Computed values

| formula | symmetry | system | functional | mean electron mass [electron masses] |
|---|---|---|---|---|
| YCl3 | R-3, No. 148 | at 1 GPa | optB88-vdW | 1.53 |
| HfZrTi2O8 | Pm | +1.6% biaxial strain in the (001) plane | PBE+U | 1.01 |